First-principles data

When InSbSeTe2 [Cm] is calculated with DFT-LDA, the calculated bandgap is 0.00 eV. We ran r2SCAN meta-GGA on a (001) thin film of ScZrBi (thickness ≈ 8 Å, indices referred to the ordered cell, Lu substituted for the outermost Sc) and found that its work function Φ is 2.58 eV.